| crystal | space group | theory | calculated density [g/cm³] | energy above the convex hull of competing phases [meV atom⁻¹] | cohesive energy [eV atom⁻¹] |
|---|---|---|---|---|---|
| monoclinic SnAuSrF₇ | P2/m | DFT (r2SCAN) | 5.76 | 56 | 4.23 |